Ca<sub>2</sub>O<sub>6</sub>SbSc [No. 12] | r2SCAN meta-GGA | Bader volume averaged over Ca sites 12.0 Å³ | Bader volume averaged over Sc sites 8.1 Å³ | Bader volume averaged over Sb sites 8.6 Å³ | Bader volume averaged over O sites 13.7 Å³
Cu<sub>4</sub>Sc<sub>2</sub>Si<sub>4</sub>Y [No. 71] | r2SCAN meta-GGA | mean atomic volume 15.5 Å³ per atom
NaYSe2 [R-3m] | r²SCAN+rVV10 | energy offset between the first and second valence bands 0.00 eV
AgH<sub>2</sub>Ni<sub>3</sub>O<sub>12</sub>P<sub>3</sub> [No. 15] | r²SCAN+U shifted to the HSE06 gap | n<sub>∞</sub> 1.75 | optical dielectric constant 3.06 | refractive index at a wavelength of 589 nm 1.77 | optical birefringence (λ → ∞) 0.039 | birefringence at 589 nm 0.040 | Abbe number V<sub>d</sub> 58
Er<sub>3</sub>Ga<sub>8</sub>Rh<sub>3</sub> [No. 71] | r2SCAN meta-GGA | imaginary dielectric function ε<sub>2</sub> (interband only) at 0.5 eV 56 | imaginary dielectric function ε<sub>2</sub> (interband only) at 0.75 eV 44 | imaginary dielectric function ε<sub>2</sub> (interband only) at 1 eV 36 | imaginary dielectric function ε<sub>2</sub> (interband only) at 1.25 eV 26 | imaginary dielectric function ε<sub>2</sub> (interband only) at 1.5 eV 21 | imaginary dielectric function ε<sub>2</sub> (interband only) at 2 eV 22
Ba<sub>3</sub>Fe<sub>2</sub>HfO<sub>8</sub> [No. 164] | r²SCAN+U | AFM ordering temperature (T<sub>N</sub>) 35 K | molecular-field ordering temperature 48 K | Weiss constant θ -75 K | magnon bandwidth W 5.2 meV | fastest spin-wave speed 3.0 km/s | minimum spin-wave velocity 2.4 km/s
F<sub>4</sub>H<sub>2</sub>Np [No. 10] | r²SCAN+rVV10 | in-plane hole mass 4.3 m_0 | valence-band density-of-states effective mass 4.6 m_0 | effective DOS N<sub>v</sub> (T = 300 K) 2.5e+20 per cm³ | energy offset ΔE to the next same-spin valence band 0.14 eV | energy spacing ΔE between the α- and β-spin valence-band tops 2.75 eV
YbZr(PO4)2 [C2] | r2SCAN meta-GGA | total magnetic moment per atom 0.02 Bohr magnetons per atom